Formula, Symmetry, System, Theory, Remark, Result
AlGa2InO6, R3, "neutral In vacancy defect, supercell of 40 atoms", HSE06@PBE, -, computed largest gap near E_F 2.311 eV; computed E_LUMO − E_HOMO 0.424 eV; net spin magnetic moment per cell 3 μ_B; maximum site-projected spin moment 0.309 μ_B
AlSe, C2/m, "sheet, 1 layer", r2SCAN+D3(BJ), -, avg. NN distance r_NN 2.447 Å; distance between the outermost atomic planes 3.193 Å; cell parameter a 3.749 Å; b lattice parameter 9.925 Å
NbMoAs2, P-3m1, -, r2SCAN+SOC, -, computed energy band gap 0.00 eV
wurtzite magnesium telluride, P63mc, "substitutional Sb impurity at the Te site, substitution level 1/18", DFT-PBE, doubtful: it includes the strain energy of another functional's geometry, substitution energy E_sub 2.42 eV